Relaxed structures from a DFT study of these cases:
- a 2-atom Mg cluster on bare wurtzite ZnO(10-10)
- a single Mg adatom on bare wurtzite ZnO(10-10)
- a 3-atom Mg cluster on bare wurtzite ZnO(10-10)
- a 4-atom Mg cluster on bare wurtzite ZnO(10-10)

They can include metastable forms and reference structures, such as a clean host or a free molecule. Learned potentials proposed many of the starting structures, and made any amorphous part.

A slab (Mg2O64Zn64), relaxed in r2SCAN+rVV10 with the first 64 atoms held:
130
Lattice="12.9027 0 0 0 10.3924 0 0 0 27.8" pbc="T T F"
O 1.607 1.972 2
O 4.833 1.972 2
O 8.059 1.972 2
O 11.284 1.972 2
O 1.607 7.168 2
O 4.833 7.168 2
O 8.059 7.168 2
O 11.284 7.168 2
Zn 1.607 0.163 2.344
Zn 4.833 0.163 2.344
Zn 8.059 0.163 2.344
Zn 11.284 0.163 2.344
Zn 1.607 5.359 2.344
Zn 4.833 5.359 2.344
Zn 8.059 5.359 2.344
Zn 11.284 5.359 2.344
Zn 3.22 2.578 2.815
Zn 6.446 2.578 2.815
Zn 9.671 2.578 2.815
Zn 12.897 2.578 2.815
Zn 3.22 7.774 2.815
Zn 6.446 7.774 2.815
Zn 9.671 7.774 2.815
Zn 12.897 7.774 2.815
O 3.22 4.541 2.964
O 6.446 4.541 2.964
O 9.671 4.541 2.964
O 12.897 4.541 2.964
O 3.22 9.737 2.964
O 6.446 9.737 2.964
O 9.671 9.737 2.964
O 12.897 9.737 2.964
O 3.22 1.941 4.765
O 6.446 1.941 4.765
O 9.671 1.941 4.765
O 12.897 1.941 4.765
O 3.22 7.137 4.765
O 6.446 7.137 4.765
O 9.671 7.137 4.765
O 12.897 7.137 4.765
Zn 3.22 5.179 4.878
Zn 6.446 5.179 4.878
Zn 9.671 5.179 4.878
Zn 12.897 5.179 4.878
Zn 3.22 10.376 4.878
Zn 6.446 10.376 4.878
Zn 9.671 10.376 4.878
Zn 12.897 10.376 4.878
Zn 1.607 2.556 5.675
Zn 4.833 2.556 5.675
Zn 8.059 2.556 5.675
Zn 11.284 2.556 5.675
Zn 1.607 7.752 5.675
Zn 4.833 7.752 5.675
Zn 8.059 7.752 5.675
Zn 11.284 7.752 5.675
O 1.607 4.53 5.758
O 4.833 4.53 5.758
O 8.059 4.53 5.758
O 11.284 4.53 5.758
O 1.607 9.726 5.758
O 4.833 9.726 5.758
O 8.059 9.726 5.758
O 11.284 9.726 5.758
O 4.834 1.866 7.501
Zn 11.284 0.004 7.599
O 1.56 1.962 7.601
O 8.108 1.963 7.602
O 11.284 1.971 7.584
Zn 1.633 5.162 7.619
Zn 8.033 5.162 7.619
Zn 11.284 5.215 7.576
O 1.592 7.134 7.58
O 4.832 7.106 7.589
O 8.075 7.134 7.58
O 11.284 7.184 7.593
Zn 4.832 10.282 7.649
Zn 1.627 10.373 7.623
Zn 8.039 10.373 7.623
Zn 4.833 5.138 7.67
Zn 3.257 2.571 8.324
Zn 6.41 2.571 8.324
Zn 0.004 7.85 8.434
Zn 9.662 7.851 8.433
Zn 9.729 2.629 8.52
Zn 12.841 2.629 8.517
O 9.686 4.6 8.547
O 12.882 4.6 8.546
Zn 3.214 7.742 8.471
Zn 6.451 7.742 8.47
O 3.199 4.52 8.643
O 6.467 4.521 8.643
O 3.203 9.702 8.579
O 6.462 9.701 8.577
O 9.684 9.807 8.577
O 12.885 9.807 8.577
O 3.402 1.861 10.237
O 6.266 1.862 10.238
Zn 9.733 5.384 10.318
Zn 12.836 5.385 10.317
Zn 0.066 0.126 10.41
Zn 9.603 0.128 10.41
O 3.142 7.095 10.424
O 6.523 7.094 10.423
O 9.697 7.3 10.422
O 12.874 7.301 10.423
O 0.025 2.091 10.476
O 9.644 2.092 10.481
Zn 3.283 10.309 10.516
Zn 6.382 10.309 10.514
Zn 1.831 2.696 10.632
Zn 7.838 2.696 10.633
Zn 3.136 5.154 10.589
Zn 6.53 5.154 10.59
Zn 4.834 2.854 10.999
Zn 4.833 7.797 11.023
Zn 1.631 8.078 11.042
Zn 8.035 8.077 11.037
Zn 11.285 8.141 11.052
O 1.383 4.417 11.374
O 8.283 4.418 11.375
O 4.833 4.649 11.405
O 11.285 4.668 11.427
O 4.833 9.616 11.379
O 1.594 9.894 11.373
O 8.072 9.893 11.367
O 11.285 9.993 11.428
Mg 9.913 3.41 11.957
Mg 12.655 3.408 11.95
Zn 11.29 1.132 12.587

A slab (Mg2O64Zn64), relaxed in PBEsol with the first 64 atoms held:
130
Lattice="12.9027 0 0 0 10.3924 0 0 0 27.8" pbc="T T F"
O 1.607 1.972 2
O 4.833 1.972 2
O 8.059 1.972 2
O 11.284 1.972 2
O 1.607 7.168 2
O 4.833 7.168 2
O 8.059 7.168 2
O 11.284 7.168 2
Zn 1.607 0.163 2.344
Zn 4.833 0.163 2.344
Zn 8.059 0.163 2.344
Zn 11.284 0.163 2.344
Zn 1.607 5.359 2.344
Zn 4.833 5.359 2.344
Zn 8.059 5.359 2.344
Zn 11.284 5.359 2.344
Zn 3.22 2.578 2.815
Zn 6.446 2.578 2.815
Zn 9.671 2.578 2.815
Zn 12.897 2.578 2.815
Zn 3.22 7.774 2.815
Zn 6.446 7.774 2.815
Zn 9.671 7.774 2.815
Zn 12.897 7.774 2.815
O 3.22 4.541 2.964
O 6.446 4.541 2.964
O 9.671 4.541 2.964
O 12.897 4.541 2.964
O 3.22 9.737 2.964
O 6.446 9.737 2.964
O 9.671 9.737 2.964
O 12.897 9.737 2.964
O 3.22 1.941 4.765
O 6.446 1.941 4.765
O 9.671 1.941 4.765
O 12.897 1.941 4.765
O 3.22 7.137 4.765
O 6.446 7.137 4.765
O 9.671 7.137 4.765
O 12.897 7.137 4.765
Zn 3.22 5.179 4.878
Zn 6.446 5.179 4.878
Zn 9.671 5.179 4.878
Zn 12.897 5.179 4.878
Zn 3.22 10.376 4.878
Zn 6.446 10.376 4.878
Zn 9.671 10.376 4.878
Zn 12.897 10.376 4.878
Zn 1.607 2.556 5.675
Zn 4.833 2.556 5.675
Zn 8.059 2.556 5.675
Zn 11.284 2.556 5.675
Zn 1.607 7.752 5.675
Zn 4.833 7.752 5.675
Zn 8.059 7.752 5.675
Zn 11.284 7.752 5.675
O 1.607 4.53 5.758
O 4.833 4.53 5.758
O 8.059 4.53 5.758
O 11.284 4.53 5.758
O 1.607 9.726 5.758
O 4.833 9.726 5.758
O 8.059 9.726 5.758
O 11.284 9.726 5.758
O 4.831 1.931 7.579
O 8.059 1.931 7.578
O 1.627 1.964 7.587
O 11.265 1.964 7.587
Zn 1.653 5.163 7.611
Zn 11.239 5.164 7.61
O 1.64 7.129 7.576
O 4.824 7.139 7.596
O 8.068 7.139 7.596
O 11.252 7.129 7.576
Zn 1.699 10.388 7.575
Zn 11.193 10.387 7.575
Zn 4.833 5.159 7.658
Zn 8.059 5.159 7.658
Zn 4.837 10.34 7.655
Zn 8.055 10.34 7.655
O 12.897 9.689 8.301
Zn 12.897 2.621 8.394
Zn 12.897 7.726 8.384
Zn 3.248 2.627 8.453
Zn 6.445 2.579 8.461
Zn 9.643 2.627 8.45
O 12.897 4.58 8.545
Zn 3.226 7.783 8.501
Zn 6.446 7.787 8.469
Zn 9.666 7.784 8.501
O 6.446 4.547 8.612
O 6.446 9.754 8.619
O 3.201 4.585 8.67
O 9.691 4.585 8.669
O 3.202 9.757 8.653
O 9.69 9.758 8.653
Zn 12.897 10.341 10.027
O 12.898 1.914 10.337
Zn 12.9 5.356 10.315
O 3.245 2.003 10.393
O 6.446 1.962 10.413
O 9.646 2.003 10.391
O 6.446 7.172 10.416
O 12.897 7.308 10.406
O 3.146 7.213 10.486
O 9.747 7.212 10.486
Zn 3.225 0.049 10.556
Zn 9.667 0.049 10.557
Zn 3.166 5.242 10.599
Zn 6.446 5.212 10.551
Zn 9.726 5.242 10.598
Zn 6.446 10.384 10.57
Zn 1.642 2.761 11.001
Zn 4.866 2.849 10.998
Zn 8.026 2.849 10.997
Zn 11.25 2.765 10.989
Zn 4.833 7.994 11.018
Zn 8.059 7.993 11.018
Zn 1.603 8.159 11.056
Zn 11.29 8.161 11.054
O 4.796 4.649 11.407
O 8.097 4.649 11.405
O 4.8 9.806 11.413
O 8.091 9.805 11.413
O 1.423 10.023 11.438
O 11.468 10.025 11.438
O 1.446 4.609 11.502
O 11.448 4.607 11.503
Mg 12.898 0.75 12.389
Mg 12.9 4.032 12.758

A slab (Mg2O64Zn64), relaxed in rev-vdW-DF2 with the first 64 atoms held:
130
Lattice="12.9027 0 0 0 10.3924 0 0 0 27.8" pbc="T T F"
O 1.607 1.972 2
O 4.833 1.972 2
O 8.059 1.972 2
O 11.284 1.972 2
O 1.607 7.168 2
O 4.833 7.168 2
O 8.059 7.168 2
O 11.284 7.168 2
Zn 1.607 0.163 2.344
Zn 4.833 0.163 2.344
Zn 8.059 0.163 2.344
Zn 11.284 0.163 2.344
Zn 1.607 5.359 2.344
Zn 4.833 5.359 2.344
Zn 8.059 5.359 2.344
Zn 11.284 5.359 2.344
Zn 3.22 2.578 2.815
Zn 6.446 2.578 2.815
Zn 9.671 2.578 2.815
Zn 12.897 2.578 2.815
Zn 3.22 7.774 2.815
Zn 6.446 7.774 2.815
Zn 9.671 7.774 2.815
Zn 12.897 7.774 2.815
O 3.22 4.541 2.964
O 6.446 4.541 2.964
O 9.671 4.541 2.964
O 12.897 4.541 2.964
O 3.22 9.737 2.964
O 6.446 9.737 2.964
O 9.671 9.737 2.964
O 12.897 9.737 2.964
O 3.22 1.941 4.765
O 6.446 1.941 4.765
O 9.671 1.941 4.765
O 12.897 1.941 4.765
O 3.22 7.137 4.765
O 6.446 7.137 4.765
O 9.671 7.137 4.765
O 12.897 7.137 4.765
Zn 3.22 5.179 4.878
Zn 6.446 5.179 4.878
Zn 9.671 5.179 4.878
Zn 12.897 5.179 4.878
Zn 3.22 10.376 4.878
Zn 6.446 10.376 4.878
Zn 9.671 10.376 4.878
Zn 12.897 10.376 4.878
Zn 1.607 2.556 5.675
Zn 4.833 2.556 5.675
Zn 8.059 2.556 5.675
Zn 11.284 2.556 5.675
Zn 1.607 7.752 5.675
Zn 4.833 7.752 5.675
Zn 8.059 7.752 5.675
Zn 11.284 7.752 5.675
O 1.607 4.53 5.758
O 4.833 4.53 5.758
O 8.059 4.53 5.758
O 11.284 4.53 5.758
O 1.607 9.726 5.758
O 4.833 9.726 5.758
O 8.059 9.726 5.758
O 11.284 9.726 5.758
O 4.832 1.931 7.6
O 8.062 1.932 7.602
O 1.631 1.961 7.599
O 11.259 1.959 7.598
Zn 1.657 5.155 7.635
Zn 11.234 5.155 7.635
O 1.639 7.132 7.596
O 4.823 7.14 7.617
O 8.068 7.139 7.617
O 11.252 7.132 7.596
Zn 1.692 10.373 7.605
Zn 11.199 10.371 7.605
Zn 4.833 5.149 7.686
Zn 8.058 5.149 7.686
Zn 4.836 10.329 7.684
Zn 8.055 10.331 7.683
Zn 12.895 2.608 8.434
Zn 12.897 7.714 8.449
O 12.897 9.69 8.388
Zn 3.245 2.607 8.514
Zn 6.447 2.562 8.524
Zn 9.649 2.607 8.52
Zn 6.446 7.77 8.533
O 12.897 4.58 8.588
Zn 3.224 7.766 8.565
Zn 9.666 7.766 8.565
O 6.446 4.543 8.67
O 3.201 4.58 8.726
O 9.69 4.58 8.725
O 3.2 9.754 8.71
O 6.446 9.75 8.677
O 9.691 9.753 8.71
Zn 12.897 10.335 10.138
O 12.897 1.919 10.356
Zn 12.895 5.309 10.387
O 6.446 1.949 10.488
O 3.24 1.987 10.468
O 9.655 1.988 10.472
O 6.446 7.158 10.492
O 12.897 7.277 10.48
Zn 3.226 0.02 10.635
Zn 9.665 0.02 10.634
Zn 6.447 5.185 10.63
O 3.144 7.195 10.56
O 9.745 7.192 10.559
Zn 3.163 5.212 10.681
Zn 9.729 5.208 10.68
Zn 6.445 10.36 10.651
Zn 1.622 2.698 11.14
Zn 11.271 2.683 11.175
Zn 4.861 2.804 11.155
Zn 8.032 2.802 11.155
Zn 8.059 7.95 11.179
Zn 4.832 7.95 11.179
Zn 1.594 8.102 11.224
Zn 11.296 8.1 11.221
O 4.795 4.628 11.523
O 8.097 4.626 11.523
O 4.799 9.786 11.531
O 8.091 9.786 11.531
O 1.442 4.576 11.617
O 11.448 4.575 11.615
O 1.422 9.995 11.573
O 11.468 9.993 11.57
Mg 12.894 0.627 12.601
Mg 12.895 4.044 12.883

A slab (Mg3O64Zn64), relaxed in r2SCAN+rVV10 with the first 64 atoms held:
131
Lattice="12.9027 0 0 0 10.3924 0 0 0 27.8" pbc="T T F"
O 1.607 1.972 2
O 4.833 1.972 2
O 8.059 1.972 2
O 11.284 1.972 2
O 1.607 7.168 2
O 4.833 7.168 2
O 8.059 7.168 2
O 11.284 7.168 2
Zn 1.607 0.163 2.344
Zn 4.833 0.163 2.344
Zn 8.059 0.163 2.344
Zn 11.284 0.163 2.344
Zn 1.607 5.359 2.344
Zn 4.833 5.359 2.344
Zn 8.059 5.359 2.344
Zn 11.284 5.359 2.344
Zn 3.22 2.578 2.815
Zn 6.446 2.578 2.815
Zn 9.671 2.578 2.815
Zn 12.897 2.578 2.815
Zn 3.22 7.774 2.815
Zn 6.446 7.774 2.815
Zn 9.671 7.774 2.815
Zn 12.897 7.774 2.815
O 3.22 4.541 2.964
O 6.446 4.541 2.964
O 9.671 4.541 2.964
O 12.897 4.541 2.964
O 3.22 9.737 2.964
O 6.446 9.737 2.964
O 9.671 9.737 2.964
O 12.897 9.737 2.964
O 3.22 1.941 4.765
O 6.446 1.941 4.765
O 9.671 1.941 4.765
O 12.897 1.941 4.765
O 3.22 7.137 4.765
O 6.446 7.137 4.765
O 9.671 7.137 4.765
O 12.897 7.137 4.765
Zn 3.22 5.179 4.878
Zn 6.446 5.179 4.878
Zn 9.671 5.179 4.878
Zn 12.897 5.179 4.878
Zn 3.22 10.376 4.878
Zn 6.446 10.376 4.878
Zn 9.671 10.376 4.878
Zn 12.897 10.376 4.878
Zn 1.607 2.556 5.675
Zn 4.833 2.556 5.675
Zn 8.059 2.556 5.675
Zn 11.284 2.556 5.675
Zn 1.607 7.752 5.675
Zn 4.833 7.752 5.675
Zn 8.059 7.752 5.675
Zn 11.284 7.752 5.675
O 1.607 4.53 5.758
O 4.833 4.53 5.758
O 8.059 4.53 5.758
O 11.284 4.53 5.758
O 1.607 9.726 5.758
O 4.833 9.726 5.758
O 8.059 9.726 5.758
O 11.284 9.726 5.758
O 1.574 1.945 7.544
O 4.872 1.942 7.541
O 1.564 7.133 7.548
O 8.028 1.945 7.598
O 11.306 1.944 7.594
Zn 1.532 5.173 7.6
Zn 4.902 5.18 7.599
O 4.862 7.144 7.562
O 8.061 7.129 7.581
O 11.319 7.137 7.591
Zn 1.54 10.376 7.593
Zn 4.899 10.376 7.592
Zn 8.054 5.14 7.664
Zn 11.297 5.152 7.663
Zn 8.043 10.356 7.661
Zn 11.285 10.353 7.655
Zn 3.225 2.626 8.331
O 3.225 9.691 8.342
O 3.219 4.579 8.4
Zn 3.195 7.739 8.383
Zn 0.018 2.587 8.528
Zn 6.414 2.583 8.542
Zn 9.669 2.571 8.46
Zn 0.02 7.774 8.547
Zn 6.458 7.777 8.477
Zn 9.691 7.775 8.45
O 9.676 4.537 8.573
O 0.008 4.556 8.637
O 6.433 4.553 8.626
O 0.001 9.747 8.608
O 6.423 9.745 8.64
O 9.662 9.741 8.573
Zn 3.205 0.039 10.077
O 3.245 1.96 10.15
Zn 3.212 5.213 10.202
O 3.186 7.177 10.294
O 9.668 1.952 10.402
O 6.404 7.136 10.416
O 9.693 7.145 10.382
O 0.076 1.976 10.455
O 6.348 1.986 10.48
Zn 9.679 5.167 10.524
O 0.111 7.164 10.478
Zn 0.027 10.388 10.535
Zn 9.663 10.365 10.531
Zn 6.389 0.022 10.574
Zn 6.358 5.139 10.583
Zn 0.09 5.17 10.593
Zn 8.031 2.756 11
Zn 11.311 2.759 10.991
Zn 8.062 7.94 10.972
Zn 11.334 7.931 10.994
Zn 4.79 7.966 10.961
Zn 1.755 2.562 11.272
O 8.029 4.582 11.322
O 11.326 4.582 11.327
O 8.012 9.758 11.328
O 11.307 9.759 11.32
O 1.762 9.873 11.308
Zn 4.679 2.573 11.357
O 1.774 4.516 11.391
O 4.664 4.559 11.395
Zn 1.683 7.898 11.405
O 4.647 9.812 11.392
Mg 3.146 10.15 12.694
Mg 3.219 4.543 12.795
Mg 2.796 7.194 14.016

A slab (Mg3O64Zn64), relaxed in r2SCAN+rVV10 with the first 64 atoms held:
131
Lattice="12.9027 0 0 0 10.3924 0 0 0 27.8" pbc="T T F"
O 1.607 1.972 2
O 4.833 1.972 2
O 8.059 1.972 2
O 11.284 1.972 2
O 1.607 7.168 2
O 4.833 7.168 2
O 8.059 7.168 2
O 11.284 7.168 2
Zn 1.607 0.163 2.344
Zn 4.833 0.163 2.344
Zn 8.059 0.163 2.344
Zn 11.284 0.163 2.344
Zn 1.607 5.359 2.344
Zn 4.833 5.359 2.344
Zn 8.059 5.359 2.344
Zn 11.284 5.359 2.344
Zn 3.22 2.578 2.815
Zn 6.446 2.578 2.815
Zn 9.671 2.578 2.815
Zn 12.897 2.578 2.815
Zn 3.22 7.774 2.815
Zn 6.446 7.774 2.815
Zn 9.671 7.774 2.815
Zn 12.897 7.774 2.815
O 3.22 4.541 2.964
O 6.446 4.541 2.964
O 9.671 4.541 2.964
O 12.897 4.541 2.964
O 3.22 9.737 2.964
O 6.446 9.737 2.964
O 9.671 9.737 2.964
O 12.897 9.737 2.964
O 3.22 1.941 4.765
O 6.446 1.941 4.765
O 9.671 1.941 4.765
O 12.897 1.941 4.765
O 3.22 7.137 4.765
O 6.446 7.137 4.765
O 9.671 7.137 4.765
O 12.897 7.137 4.765
Zn 3.22 5.179 4.878
Zn 6.446 5.179 4.878
Zn 9.671 5.179 4.878
Zn 12.897 5.179 4.878
Zn 3.22 10.376 4.878
Zn 6.446 10.376 4.878
Zn 9.671 10.376 4.878
Zn 12.897 10.376 4.878
Zn 1.607 2.556 5.675
Zn 4.833 2.556 5.675
Zn 8.059 2.556 5.675
Zn 11.284 2.556 5.675
Zn 1.607 7.752 5.675
Zn 4.833 7.752 5.675
Zn 8.059 7.752 5.675
Zn 11.284 7.752 5.675
O 1.607 4.53 5.758
O 4.833 4.53 5.758
O 8.059 4.53 5.758
O 11.284 4.53 5.758
O 1.607 9.726 5.758
O 4.833 9.726 5.758
O 8.059 9.726 5.758
O 11.284 9.726 5.758
Zn 11.307 5.234 7.535
O 1.629 1.937 7.574
O 8.021 1.931 7.567
O 11.288 1.914 7.55
O 4.828 1.963 7.6
Zn 1.664 5.189 7.593
Zn 7.976 5.205 7.585
O 4.852 7.14 7.592
O 1.598 7.161 7.585
O 8.089 7.166 7.606
O 11.269 7.182 7.594
Zn 8.015 10.349 7.61
Zn 11.303 10.342 7.602
Zn 1.621 10.353 7.649
Zn 4.831 5.158 7.671
Zn 4.835 10.365 7.655
O 9.674 4.491 8.343
Zn 9.665 2.528 8.386
O 12.894 4.475 8.411
Zn 12.882 7.883 8.434
Zn 12.897 2.489 8.456
Zn 3.213 2.611 8.483
Zn 6.443 2.599 8.49
Zn 3.231 7.791 8.467
Zn 6.471 7.811 8.494
O 9.666 9.746 8.505
Zn 9.678 7.785 8.604
O 3.223 9.757 8.607
O 6.453 9.779 8.63
O 12.882 9.828 8.637
O 3.194 4.586 8.66
O 6.462 4.575 8.657
Zn 9.709 5.208 10.051
Zn 0.002 5.271 10.099
Zn 9.695 0.08 10.276
O 0.019 7.194 10.308
O 12.839 2.017 10.434
O 3.168 2.055 10.446
O 9.687 2.055 10.366
O 3.205 7.18 10.424
O 6.454 7.222 10.417
Zn 3.195 0.064 10.535
O 6.504 2.021 10.453
O 9.747 7.113 10.497
Zn 6.524 0.026 10.56
Zn 12.79 0.019 10.589
Zn 3.185 5.226 10.595
Zn 6.46 5.262 10.579
Zn 4.843 2.792 11.023
Zn 8.086 2.89 11.05
Zn 1.607 8.046 11.023
Zn 4.817 8.05 10.993
Zn 1.553 2.841 11.075
Zn 11.262 2.861 11.099
O 4.853 9.87 11.332
O 4.831 4.62 11.386
O 8.283 4.755 11.405
O 8.207 9.844 11.422
O 1.552 9.859 11.359
O 1.349 4.723 11.483
O 11.255 4.756 11.464
Zn 7.937 7.837 11.482
O 11.131 9.736 11.482
Zn 11.529 7.774 11.586
Mg 9.594 6.002 12.39
Mg 12.768 5.494 12.628
Mg 9.62 9.313 12.686

A slab (Mg3O64Zn64, net moment 0.5 μB), relaxed in r2SCAN+rVV10 with the first 64 atoms held:
131
Lattice="12.9027 0 0 0 10.3924 0 0 0 27.8" pbc="T T F"
O 1.607 1.972 2
O 4.833 1.972 2
O 8.059 1.972 2
O 11.284 1.972 2
O 1.607 7.168 2
O 4.833 7.168 2
O 8.059 7.168 2
O 11.284 7.168 2
Zn 1.607 0.163 2.344
Zn 4.833 0.163 2.344
Zn 8.059 0.163 2.344
Zn 11.284 0.163 2.344
Zn 1.607 5.359 2.344
Zn 4.833 5.359 2.344
Zn 8.059 5.359 2.344
Zn 11.284 5.359 2.344
Zn 3.22 2.578 2.815
Zn 6.446 2.578 2.815
Zn 9.671 2.578 2.815
Zn 12.897 2.578 2.815
Zn 3.22 7.774 2.815
Zn 6.446 7.774 2.815
Zn 9.671 7.774 2.815
Zn 12.897 7.774 2.815
O 3.22 4.541 2.964
O 6.446 4.541 2.964
O 9.671 4.541 2.964
O 12.897 4.541 2.964
O 3.22 9.737 2.964
O 6.446 9.737 2.964
O 9.671 9.737 2.964
O 12.897 9.737 2.964
O 3.22 1.941 4.765
O 6.446 1.941 4.765
O 9.671 1.941 4.765
O 12.897 1.941 4.765
O 3.22 7.137 4.765
O 6.446 7.137 4.765
O 9.671 7.137 4.765
O 12.897 7.137 4.765
Zn 3.22 5.179 4.878
Zn 6.446 5.179 4.878
Zn 9.671 5.179 4.878
Zn 12.897 5.179 4.878
Zn 3.22 10.376 4.878
Zn 6.446 10.376 4.878
Zn 9.671 10.376 4.878
Zn 12.897 10.376 4.878
Zn 1.607 2.556 5.675
Zn 4.833 2.556 5.675
Zn 8.059 2.556 5.675
Zn 11.284 2.556 5.675
Zn 1.607 7.752 5.675
Zn 4.833 7.752 5.675
Zn 8.059 7.752 5.675
Zn 11.284 7.752 5.675
O 1.607 4.53 5.758
O 4.833 4.53 5.758
O 8.059 4.53 5.758
O 11.284 4.53 5.758
O 1.607 9.726 5.758
O 4.833 9.726 5.758
O 8.059 9.726 5.758
O 11.284 9.726 5.758
O 8.094 1.944 7.549
O 1.631 1.948 7.603
O 4.798 1.95 7.552
O 11.248 1.95 7.607
Zn 4.753 5.18 7.591
Zn 8.139 5.179 7.592
O 1.62 7.132 7.587
O 4.79 7.144 7.563
O 8.1 7.144 7.565
O 11.278 7.129 7.583
Zn 4.765 10.382 7.586
Zn 8.128 10.378 7.587
Zn 1.612 5.145 7.66
Zn 11.28 5.141 7.66
Zn 1.613 10.358 7.653
Zn 11.279 10.361 7.653
Zn 6.45 2.639 8.321
O 6.444 4.593 8.398
Zn 6.444 7.742 8.357
Zn 12.899 7.781 8.45
O 6.446 9.694 8.357
Zn 3.241 2.596 8.53
Zn 12.891 2.573 8.463
Zn 3.211 7.79 8.497
Zn 9.687 7.787 8.489
Zn 9.636 2.591 8.552
O 12.899 4.54 8.587
O 3.235 4.564 8.644
O 9.658 4.56 8.638
O 12.897 9.748 8.585
O 3.239 9.76 8.639
O 9.655 9.756 8.639
Zn 6.45 0.081 10.069
O 6.452 1.997 10.155
Zn 6.453 5.214 10.191
O 6.441 7.187 10.302
O 12.89 1.964 10.414
O 3.291 7.168 10.449
O 9.618 7.15 10.437
O 12.901 7.152 10.388
O 3.312 2.013 10.482
O 9.553 2.016 10.502
Zn 12.896 5.174 10.531
Zn 12.899 10.379 10.535
Zn 3.254 0.048 10.553
Zn 9.644 0.054 10.552
Zn 3.3 5.174 10.584
Zn 9.59 5.151 10.583
Zn 1.621 2.778 11.003
Zn 11.249 2.767 11.011
Zn 1.619 7.959 10.99
Zn 8.029 7.999 11.017
Zn 11.277 7.958 10.985
Zn 4.877 8.02 11.055
Zn 4.984 2.623 11.285
O 1.645 4.601 11.348
O 11.251 4.593 11.347
O 1.648 9.78 11.342
O 11.247 9.778 11.341
Zn 7.881 2.579 11.409
O 5.003 4.586 11.425
O 7.89 4.582 11.413
O 5.018 9.894 11.38
O 7.889 9.864 11.36
Mg 6.478 10.381 12.686
Mg 6.46 4.609 12.787
Mg 6.427 7.457 14.058

A slab (Mg3O64Zn64), relaxed in r2SCAN+rVV10 with the first 64 atoms held:
131
Lattice="12.9027 0 0 0 10.3924 0 0 0 27.8" pbc="T T F"
O 1.607 1.972 2
O 4.833 1.972 2
O 8.059 1.972 2
O 11.284 1.972 2
O 1.607 7.168 2
O 4.833 7.168 2
O 8.059 7.168 2
O 11.284 7.168 2
Zn 1.607 0.163 2.344
Zn 4.833 0.163 2.344
Zn 8.059 0.163 2.344
Zn 11.284 0.163 2.344
Zn 1.607 5.359 2.344
Zn 4.833 5.359 2.344
Zn 8.059 5.359 2.344
Zn 11.284 5.359 2.344
Zn 3.22 2.578 2.815
Zn 6.446 2.578 2.815
Zn 9.671 2.578 2.815
Zn 12.897 2.578 2.815
Zn 3.22 7.774 2.815
Zn 6.446 7.774 2.815
Zn 9.671 7.774 2.815
Zn 12.897 7.774 2.815
O 3.22 4.541 2.964
O 6.446 4.541 2.964
O 9.671 4.541 2.964
O 12.897 4.541 2.964
O 3.22 9.737 2.964
O 6.446 9.737 2.964
O 9.671 9.737 2.964
O 12.897 9.737 2.964
O 3.22 1.941 4.765
O 6.446 1.941 4.765
O 9.671 1.941 4.765
O 12.897 1.941 4.765
O 3.22 7.137 4.765
O 6.446 7.137 4.765
O 9.671 7.137 4.765
O 12.897 7.137 4.765
Zn 3.22 5.179 4.878
Zn 6.446 5.179 4.878
Zn 9.671 5.179 4.878
Zn 12.897 5.179 4.878
Zn 3.22 10.376 4.878
Zn 6.446 10.376 4.878
Zn 9.671 10.376 4.878
Zn 12.897 10.376 4.878
Zn 1.607 2.556 5.675
Zn 4.833 2.556 5.675
Zn 8.059 2.556 5.675
Zn 11.284 2.556 5.675
Zn 1.607 7.752 5.675
Zn 4.833 7.752 5.675
Zn 8.059 7.752 5.675
Zn 11.284 7.752 5.675
O 1.607 4.53 5.758
O 4.833 4.53 5.758
O 8.059 4.53 5.758
O 11.284 4.53 5.758
O 1.607 9.726 5.758
O 4.833 9.726 5.758
O 8.059 9.726 5.758
O 11.284 9.726 5.758
O 4.799 1.944 7.548
O 8.095 1.944 7.546
O 1.632 1.947 7.599
O 11.254 1.947 7.601
Zn 4.756 5.177 7.596
Zn 8.134 5.178 7.597
O 1.627 7.133 7.586
O 4.79 7.14 7.557
O 8.096 7.144 7.562
O 11.279 7.13 7.582
Zn 4.769 10.375 7.593
Zn 8.123 10.377 7.592
Zn 1.615 5.146 7.661
Zn 11.279 5.142 7.661
Zn 1.612 10.357 7.654
Zn 11.275 10.358 7.656
Zn 6.448 2.627 8.329
O 6.445 4.582 8.395
Zn 6.437 7.744 8.365
Zn 0.001 7.778 8.449
O 6.448 9.698 8.369
Zn 3.246 2.589 8.534
Zn 9.641 2.587 8.542
Zn 12.896 2.573 8.46
Zn 3.221 7.782 8.515
Zn 9.684 7.785 8.487
O 12.899 4.539 8.58
O 3.233 4.559 8.638
O 9.659 4.557 8.634
O 12.894 9.745 8.579
O 3.233 9.753 8.627
O 9.652 9.754 8.639
Zn 6.444 0.071 10.096
O 6.458 1.988 10.164
Zn 6.442 5.201 10.196
O 6.433 7.171 10.29
O 12.894 1.959 10.407
O 0.002 7.149 10.385
O 9.623 7.149 10.429
Zn 3.254 0.027 10.548
O 3.311 1.997 10.474
O 9.571 1.999 10.486
Zn 12.899 5.171 10.528
O 3.295 7.158 10.456
Zn 12.894 10.374 10.533
Zn 9.629 0.035 10.564
Zn 3.305 5.162 10.588
Zn 9.588 5.154 10.584
Zn 1.63 2.765 11.002
Zn 11.257 2.765 11.006
Zn 1.627 7.949 10.994
Zn 8.017 7.979 10.999
Zn 11.28 7.951 10.985
Zn 4.887 7.955 11.164
Zn 4.982 2.597 11.308
O 1.642 4.589 11.339
O 11.252 4.59 11.337
O 1.639 9.773 11.334
O 11.245 9.771 11.336
Zn 7.906 2.601 11.351
O 5 4.563 11.41
O 7.891 4.582 11.411
O 7.883 9.838 11.388
O 4.997 9.869 11.355
Mg 6.418 10.145 12.724
Mg 6.448 4.579 12.807
Mg 6.283 7.295 14.107
